formula; case; theory; remark; segregation energy relative to the equivalent site in bulk NiSi (negative if bound), most stable site [eV]
Si substituting for Ni at the (101) twin boundary in MnP-type NiSi; 0.99 solute atoms per nm²; PBEsol; "not checked against measurements; a lower structure may exist"; -1.85